a-InGaZnO4 (cooling rate 270 K/ps), In atom (bonded to 6 O; 2.46 Å from the defect) at interstitial H (charge +1; as a hydroxyl; nearest metals Ga at 2.3 Å, In at 2.5 Å, Ga at 2.5 Å, Zn at 2.6 Å and Ga at 2.7 Å) by r²SCAN (remark: such values missed their lab check, which had only other elements; a learned potential made the glass) => quadrupole coupling constant C_Q of ¹¹⁵In -72 MHz, quadrupolar asymmetry parameter ηQ 0.26
amorphous In-Ga-Zn-O (In:Ga:Zn = 1:2:1), In atom (bonded to 5 O; 3.45 Å from the defect) at an O vacancy holding two H (charge 0; as two H on metals; the missing O was bonded to 1 In, 2 Ga and 1 Zn; nearest metals Zn at 1.9 Å, Ga at 2.0 Å, In at 2.2 Å, Ga at 3.0 Å and Ga at 3.2 Å) by HSE06 on r2SCAN geometries (remark: such values missed their lab check, which had only other elements; a learned potential made the glass; includes a lasting rearrangement of the glass; the sign means little, as η is near 1) => quadrupole coupling constant C_Q of ¹¹⁵In -304 MHz
amorphous In-Ga-Zn-O (In:Ga:Zn = 4:2:3), In atom (with a share of the trapped electrons; neighbours O at 2.09, 2.21, 2.23, 2.35 and 2.44 Å; nearest metal In at 2.84 Å; 2.16 Å from the defect) at an O vacancy (charge 0; the missing O was bonded to 2 In and 2 Zn; nearest metals In at 1.7 Å, In at 2.2 Å, Zn at 2.2 Å, Zn at 2.6 Å and In at 3.4 Å) by r²SCAN (remark: such values missed their lab check, which had only other elements; a learned potential made the glass) => quadrupole coupling constant C_Q of ¹¹⁵In -221 MHz, quadrupolar asymmetry parameter ηQ 0.86
amorphous In-Ga-Zn-O (In:Ga:Zn = 2:1:1), In atom (bonded to 5 O; to 6 O without the defect; 2.43 Å from the defect) at an O vacancy holding two H (charge +2; as one H on metal and a hydroxyl; the missing O was bonded to 4 In; nearest metals In at 2.0 Å, In at 2.3 Å, In at 2.4 Å, In at 2.7 Å and In at 3.6 Å) by r²SCAN (remark: such values missed their lab check, which had only other elements; a learned potential made the glass) => quadrupole coupling constant C_Q of ¹¹⁵In 352 MHz, quadrupolar asymmetry parameter ηQ 0.73
amorphous In-Zn mixed oxide with a molar In-to-Zn ratio of 1:2, In atom (with a share of the trapped electrons; neighbours O at 2.15, 2.21, 2.24 and 2.62 Å; nearest metal Zn at 2.62 Å; 3.01 Å from the defect) at interstitial H (charge -1; as a hydroxyl; nearest metals Zn at 2.3 Å, Zn at 2.6 Å, Zn at 2.6 Å, Zn at 2.6 Å and Zn at 2.7 Å) by r²SCAN (remark: such values missed their lab check, which had only other elements; a learned potential made the glass; it may ionize in a larger cell; metals trap two of the electrons, and in HSE06 such forms are almost never as stable as charge +1) => quadrupole coupling constant C_Q of ¹¹⁵In -234 MHz, quadrupolar asymmetry parameter ηQ 0.63
amorphous In-Ga oxide (In:Ga = 1:1), In atom (bonded to 5 O; to 6 O without the defect; 2.38 Å from the defect) at an O vacancy holding one H (charge -1; as H on metal; the missing O was bonded to 2 In and 1 Ga; nearest metals Ga at 1.7 Å, In at 2.3 Å, In at 2.4 Å, Ga at 3.1 Å and In at 3.2 Å) by r²SCAN (remark: such values missed their lab check, which had only other elements; a learned potential made the glass; metals trap two of the electrons, and in HSE06 such forms are almost never as stable as charge +1; the sign means little, as η is near 1) => quadrupole coupling constant C_Q of ¹¹⁵In -262 MHz, quadrupolar asymmetry parameter ηQ 0.90
amorphous In2O3, In atom (bonded to 6 O; 3.98 Å from the defect) at interstitial H (charge -1; as a hydroxyl; nearest metals In at 2.5 Å, In at 2.5 Å, In at 2.6 Å, In at 2.8 Å and In at 2.8 Å) by r²SCAN (remark: such values missed their lab check, which had only other elements; a learned potential made the glass; it may ionize in a larger cell; metals trap two of the electrons, and in HSE06 such forms are almost never as stable as charge +1; includes a lasting rearrangement of the glass) => quadrupole coupling constant C_Q of ¹¹⁵In -217 MHz, quadrupolar asymmetry parameter ηQ 0.77
amorphous In-Ga mixed oxide with a molar In-to-Ga ratio of 2:1, In atom (with a share of the trapped electrons; neighbours O at 2.08, 2.13, 2.19, 2.29 and 2.42 Å; nearest metal In at 3.03 Å; 2.13 Å from the defect) at an O vacancy (charge 0; the missing O was bonded to 4 In; nearest metals In at 1.9 Å, In at 2.1 Å, In at 2.2 Å, In at 2.6 Å and In at 3.6 Å) by r²SCAN (remark: such values missed their lab check, which had only other elements; a learned potential made the glass; it may ionize in a larger cell) => quadrupole coupling constant C_Q of ¹¹⁵In -187 MHz, quadrupolar asymmetry parameter ηQ 0.57
amorphous In-Zn mixed oxide with a molar In-to-Zn ratio of 2:1, In atom (bonded to 6 O at 2.07 to 2.38 Å), melt-quench model no. 2, without defects by r²SCAN (remark: such values missed their lab check, which had only other elements; a learned potential made the glass) => quadrupole coupling constant C_Q of ¹¹⁵In 143 MHz, quadrupolar asymmetry parameter ηQ 0.79
amorphous In-Ga-Zn-O (In:Ga:Zn = 2:2:1), In atom (bonded to 5 O at 2.04 to 2.33 Å), melt-quench model no. 6, without defects by r2SCAN with semicore states (remark: such values missed their lab check, which had only other elements; a learned potential made the glass) => quadrupole coupling constant C_Q of ¹¹⁵In -257 MHz
amorphous In-Zn mixed oxide with a molar In-to-Zn ratio of 1:1, In atom (bonded to 5 O at 2.05 to 2.28 Å), melt-quench model no. 1, without defects by r²SCAN (remark: such values missed their lab check, which had only other elements; a learned potential made the glass) => quadrupole coupling constant C_Q of ¹¹⁵In 185 MHz, quadrupolar asymmetry parameter ηQ 0.68
amorphous In-Ga-Zn oxide (In:Ga:Zn = 5:1:6), In atom (bonded to 5 O; to 6 O without the defect; 2.49 Å from the defect) at an O vacancy holding one H (charge -1; as H on metal; the missing O was bonded to 2 In and 2 Zn; nearest metals In at 1.6 Å, In at 1.9 Å, In at 2.5 Å, Zn at 2.5 Å and Zn at 2.8 Å) by r²SCAN (remark: such values missed their lab check, which had only other elements; a learned potential made the glass; it may ionize in a larger cell; metals trap two of the electrons, and in HSE06 such forms are almost never as stable as charge +1; includes a lasting rearrangement of the glass; the sign means little, as η is near 1) => quadrupole coupling constant C_Q of ¹¹⁵In 134 MHz, quadrupolar asymmetry parameter ηQ 0.94
amorphous In-Ga-Zn-O (In:Ga:Zn = 4:1:1), In atom (neighbours O at 2.09, 2.10, 2.12, 2.16 and 2.22 Å; nearest metal Zn at 3.12 Å; 2.29 Å from the defect) at an O vacancy (charge +2; the missing O was bonded to 4 In; nearest metals In at 2.3 Å, In at 2.3 Å, In at 2.5 Å, In at 2.6 Å and Ga at 3.7 Å) by r²SCAN (remark: such values missed their lab check, which had only other elements; a learned potential made the glass) => quadrupole coupling constant C_Q of ¹¹⁵In 350 MHz, quadrupolar asymmetry parameter ηQ 0.39
amorphous In-Ga-Zn-O (In:Ga:Zn = 3:1:1), In atom (neighbours O at 2.03, 2.15, 2.16, 2.16, 2.38 and 2.55 Å; nearest metal Zn at 3.00 Å; 2.77 Å from the defect) at interstitial H (charge +1; as a hydroxyl; nearest metals In at 2.6 Å, In at 2.6 Å, In at 2.8 Å, In at 2.9 Å and In at 3.1 Å) by HSE06 on r2SCAN geometries (remark: such values missed their lab check, which had only other elements; a learned potential made the glass) => quadrupole coupling constant C_Q of ¹¹⁵In -321 MHz, quadrupolar asymmetry parameter ηQ 0.68
amorphous In-Ga-Zn-O (In:Ga:Zn = 1:1:2), In atom (bonded to 6 O; 2.98 Å from the defect) at an O vacancy holding two H (charge +2; as one H on metal and a hydroxyl; the missing O was bonded to 1 In and 3 Zn; nearest metals Zn at 2.0 Å, Zn at 2.0 Å, In at 2.1 Å, Zn at 2.4 Å and Zn at 3.6 Å) by r²SCAN (remark: such values missed their lab check, which had only other elements; a learned potential made the glass; the sign means little, as η is near 1) => quadrupole coupling constant C_Q of ¹¹⁵In -164 MHz, quadrupolar asymmetry parameter ηQ 0.98
amorphous In-Ga-Zn-O (In:Ga:Zn = 10:1:1), In atom (bonded to 6 O; to 5 O without the defect; 2.76 Å from the defect) at interstitial H (charge -1; as a hydroxyl; nearest metals In at 2.5 Å, In at 2.6 Å, In at 2.8 Å, In at 2.8 Å and Zn at 3.4 Å) by LAK on r2SCAN geometries (remark: such values missed their lab check, which had only other elements; a learned potential made the glass; it may ionize in a larger cell; metals trap two of the electrons, and in HSE06 such forms are almost never as stable as charge +1; the sign means little, as η is near 1) => quadrupole coupling constant C_Q of ¹¹⁵In 153 MHz
amorphous In-Ga-Zn-O (In:Ga:Zn = 3:1:2), In atom (bonded to 5 O and 1 H; to 6 O without the defect; 1.94 Å from the defect) at an O vacancy holding one H (charge +1; as H on metal; the missing O was bonded to 3 In and 1 Zn; nearest metals Zn at 2.0 Å, In at 2.2 Å, In at 2.5 Å, In at 2.5 Å and In at 3.6 Å) by r²SCAN (remark: such values missed their lab check, which had only other elements; a learned potential made the glass) => quadrupole coupling constant C_Q of ¹¹⁵In -139 MHz, quadrupolar asymmetry parameter ηQ 0.64
amorphous In-Zn mixed oxide with a molar In-to-Zn ratio of 1:5, In atom (with a share of the trapped electrons; neighbours O at 2.08, 2.13 and 2.18 Å; nearest metal In at 2.98 Å; 1.76 Å from the defect) at an O vacancy (charge 0; the missing O was bonded to 3 In; nearest metals In at 1.8 Å, In at 1.9 Å, In at 2.3 Å, Zn at 3.1 Å and Zn at 3.2 Å) by HSE06 on r2SCAN geometries (remark: such values missed their lab check, which had only other elements; a learned potential made the glass) => quadrupole coupling constant C_Q of ¹¹⁵In -230 MHz, quadrupolar asymmetry parameter ηQ 0.87